Computed values

We ran r2SCAN+U on RaCaFe4O8 (space group P-31m) and found that its E_f is -2.17 eV per atom.